Computed values

Task: estimate the r²SCAN-D4//ωB97X-D3(BJ) result for the gas-phase dissociative electron attachment e⁻ + Ti(NMe2)3(OSiH3) → Ti(NMe2)2(OSiH3) + NMe2⁻ (remark: not checked against measurements).
Answer: E_th (thermochemical, 0 K) 2.92 eV

Q: What does DD-PBE0 on HSE06 geometries give for Pt at an interstitial site (Pt_i) in wurtzite gallium nitride (charge +1, spin 1/2, about C1 symmetry, nucleus: Ga with 4 N at 1.90 to 1.95 Å, 3.63 Å from the atom with the most spin) (remark: the isotropic part lacks core polarization)?
A: The ⁶⁹Ga isotropic hyperfine coupling is -20.6 MHz and the ⁶⁹Ga anisotropic hyperfine parameter b (A∥ = a + 2b) is 1.28 MHz.

Q: What does r²SCAN give for a Hf vacancy paired with Si on the Hf site (V_Hf–Si_Hf) in o-hafnium oxide in Pca21 (charge -4, C1 symmetry, local vibrational mode: the 3rd highest of 3, mostly of atoms other than the defect's Si) (remark: its lab check passed, but had no case like this; may lie within the host's longitudinal optical band)?
A: The ν_harm is 830 cm-1, the harmonic frequency with the defect's ²⁸Si replaced by ³⁰Si is 827 cm-1 and the harmonic frequency ω with an O atom 1.66 Å away from the defect's Si labeled as ¹⁸O instead of ¹⁶O is 811 cm-1.

Task: estimate the BEEF-vdW on rev-vdW-DF2 geometries result for an ordered monolayer of the amine C4H11N (R-NH2 → RNH2*, R = butyl) on bare (110) surface of RuO2 (remark: this kind of calculation missed its lab check; r2SCAN+rVV10's magnetism here may be an artefact; at one density or more, without spin, though the layer may be magnetic).
Answer: grafting density giving the lowest per-molecule energy (of 2.55, 3.4 and 5.1) 2.55 molecules/nm²

Q: What does r²SCAN with semicore states give for an In atom (bonded to 6 O at 2.07 to 2.37 Å) in amorphous InZnO_x (In/Zn = 2/1) (defect-free, quenched sample 6) (remark: such values missed their lab check, which had only other elements; a learned potential made the glass)?
A: The QCC C_Q for In-115 is -271 MHz.

Task: estimate the r²SCAN+rVV10 result for the ligand transfer F* + BCl3 → Cl* + BFCl2, which hands Cl to a top Ga atom (originally bonded to 5 F; already with 1 Cl in place of as many F) on GaF3(01-12) at its fivefold site (2.01 nm² cell) (remark: not checked against measurements; other bonds change too).
Answer: energy of the adsorbed products relative to the separated reactants, before desorption -1.18 eV

Q: What does DD-PBE0 on HSE06 geometries give for H at an interstitial site paired with La on the Zr site (H_i–La_Zr) in m-zirconia (charge -1, spin 1/2, about C1 symmetry, nucleus: Zr with 7 O at 2.06 to 2.28 Å, 3.58 Å from the atom with the most spin) (remark: this charge is never the stable one)?
A: The site spin magnetisation (Voronoi-cell integration) is 0.014 electrons.

Q: What does PBEsol (partly with r²SCAN force constants) + T-matrix and Boltzmann transport give for interstitial Ni in bixbyite In2O3 in Ia-3 (charge +2, 2 unpaired electrons, no free-carrier scattering, 1e20 defects/cm³) (remark: the same calculation in r2SCAN missed its lab check on dopants that give free carriers; the defect's scattering is probably a little low; leaves out scattering by the defect's spin or reorientation)?
A: The κ_L (300 K, massless defect, IFC perturbation only) is 10.9 W/(m K).

Q: What does RPBE//r²SCAN+rVV10 give for the reaction H(g) + SiH3* → SiH2* + H2(g) (abstraction by a radical) at a surface Si atom on 4H-SiC(0001) with H on all other sites (a neighbouring Si bears H, 0.98 nm² cell) (remark: not checked against measurements)?
A: The energy of adsorption before reaction, with negative values for bound states is 0.00 eV, the reaction energy ΔE, separated reactants → separated products is -0.96 eV, the E(adsorbed products) − E(separated reactants), before desorption is -0.95 eV and the ΔE_des of the gaseous product is -0.01 eV.

Q: What does r²SCAN+rVV10 on rescaled r²SCAN geometries give for Br at an interstitial site (Br_i) in tungsten in Pm-3n (under 1 bar of Br2, if no compound forms) (remark: not checked against measurements)?
A: The base-10 logarithm of the solid solubility of bromine at 100 °C in atoms per matrix atom is -128.4, the base-10 logarithm of the solid solubility of bromine at 400 °C in atoms per matrix atom is -73.6 and the base-10 logarithm of the solid solubility of bromine at 800 °C in atoms per matrix atom is -48.1.

Task: estimate the ωB97M-V/C-PCM//B3LYP-D4 result for the aqueous-phase hydrolysis of the Si-O linkage by water in the SiF3-OSiH3 cluster representing SiO2 (no further explicit waters, etchant at 1 mol/L, associative path) (remark: this method missed its lab check).
Answer: Gibbs energy of activation at 25 °C taken as the largest increase from the reactants or any preceding minimum 112.8 kJ/mol and lg(k/s⁻¹) per bond from Eyring theory in pure H2O at 25 °C -7.0

Task: estimate the optB86b-vdW on r²SCAN geometries result for dissolved Ir in Ag in Fm-3m (remark: the same calculation in r2SCAN missed its lab check on differences between solutes).
Answer: equilibrium E_a for diffusion via vacancies, from the ground-state site 2.38 eV

Task: estimate the r²SCAN result for P on the Si site paired with La on the Zr site (P_Si–La_Zr) in zirconium silicate in I41/amd (charge 0).
Answer: Q_Zr (Bader, single atom at r = 4.5 Å from the defect centre) 2.75 e, average Bader charge of 2 O atoms 4.5 Å from the defect center -1.48 e and Q_Si (Bader, single atom at r = 4.6 Å from the defect centre) 3.19 e

Task: estimate the r²SCAN result for tin at the coincidence-lattice interface between Ru(0001) and the O-terminated (0001) face of α-quartz SiO2 (substituting for Ru 0.7 Å from the interface plane, one solute atom per 0.82 nm², matched at 13:4 surface cells, rotated by 13.9°, SiO2 strained by -0.9% and -0.9%) (remark: not checked against measurements; an idealized interface, with no sites tried inside the SiO2).
Answer: energy change on moving the solute from a substitutional site in bulk Ru to the segregation site -1.23 eV

Task: estimate the r²SCAN+rVV10//rev-vdW-DF2 result for the reaction AlH(Cp)* → AlH* + (Cp)* on Al/Cu-terminated η2-CuAl(001) (axes b < c < a) (remark: this method puts whole depositions too far uphill).
Answer: reaction energy with each species adsorbed separately -0.23 eV

Q: What does rev-vdW-DF2 give for the band of the antisymmetric C-H stretch of CH3 bonded to three Mo (one mode per cell) at the reacting site after the step Pt(MeCp)Me3 → Pt(MeCp)Me2* + Me* on bare Mo(110) (1.1 nm² cell) (remark: not checked against measurements; other bonds also changed, which the equation doesn't show; the product may have lower forms)?
A: The integrated IR absorption intensity per cell, polarised along the surface normal is 0.0 km/mol.

Q: What does r²SCAN+rVV10 give for a single Mn adatom on diamond(111), with one H on each top C atom (remark: this method missed its lab check on barriers; the search for paths was incomplete; a saddle lies slightly off the traced path)?
A: The surface migration energy by the hopping mechanism, easiest direction is 0.003 eV.

Q: What does r²SCAN with half a core hole give for an O atom (neighbours Ga at 1.86 Å (which has 4 O), Ga at 1.86 Å (4 O), Ga at 1.97 Å (4 O); 2.4 Å from the defect) at an O vacancy (charge 0; the missing O was bonded to 3 Ga; nearest metals Ga at 1.4 Å, Ga at 1.6 Å, Ga at 2.0 Å, Ga at 2.8 Å and Zn at 3.1 Å) in amorphous GaZnO_x (Ga/Zn = 5/1) (remark: such values missed their lab check; a learned potential made the glass)?
A: The O K-edge XAS onset shift vs. the same atom in the defect-free structure is -0.48 eV and the O K-edge NEXAFS centroid shift referenced to the same atom without the defect is -0.26 eV.

Q: What does HISS give for an O vacancy near the interface of an amorphous HfO2 layer on a WS2 monolayer (3.0 Å into the amorphous HfO2 from interface 2, at a site bonded to 4 Hf) (remark: one site in one model; a nearby site is lower; a lower state of another sort isn't counted; a lower structure may be missing; the same calculation in HSE06 missed its lab check)?
A: The effective correlation energy U (negative for negative-U behavior), charge state +1 is 0.19 eV.

Q: What does r²SCAN give for ZrN in Fm-3m (in biaxial tension in (110), equal strains in the plane, free along its normal)?
A: The initial slope of the equibiaxial stress–strain curve is 505 GPa.

Q: What does TASK give for a Ge vacancy near the GeO2/Ge(001) interface (3.5 Å into the Ge from interface 1, at a site bonded to 4 Ge) (remark: one site in one model; not converged with the cell's size; the same calculation in HSE06 missed its lab check)?
A: The (-2/-3) charge transition level above the Ge VBM is 0.72 eV.

Q: What does RPBE ΔSCF on r²SCAN+rVV10 geometries give for an O atom (in C2CoNO3; bonded to N) of reacted Co(CO)3(NO) (split into C2CoNO3 (on Ir) and CO (on Ir)) on uncovered (111) face of iridium (coverage 0.98 per nm²) (remark: its lab check passed, but had no case like this; other products may be lower)?
A: The O 1s core-level binding energy relative to E_F (calibrated against one experimental peak) is 531.33 eV.

Task: estimate the RPBE on rescaled r²SCAN geometries result for an unsupported 1.09-nm-thick nanosheet with (112) faces, made of niobium phosphide in I41md (10 atomic layers, unlike faces with the top one Nb-terminated, with 3.4 F atoms/nm² adsorbed in an ordered layer on the top face) (remark: this method missed its lab check on elements' work functions).
Answer: WF (avg. of top and bottom faces) 4.30 eV

Task: estimate the HSE06 on r²SCAN geometries result for an O atom (bonded to 1 In and 2 Ga; 2.90 Å from the defect) at interstitial H (charge -1; as H on metal; nearest metals Ga at 1.5 Å, Ga at 2.8 Å, Ga at 3.0 Å, Ga at 3.3 Å and In at 3.4 Å) in amorphous InGaO_x (In/Ga = 1/2) (remark: such values missed their lab check; a learned potential made the glass; usually not the lowest form at this charge).
Answer: ¹⁷O C_Q 5.18 MHz